Calculated properties

formula & symmetry & theory & remark & highest-frequency Γ mode without LO–TO splitting [cm⁻¹] \\
\hline
In4N2AsSb & Pmm2 & DFT-PBEsol & without LO-TO splitting & 420 \\